LiH in Fm-3m | r2SCAN+D4 | calculated band-gap energy 3.62 eV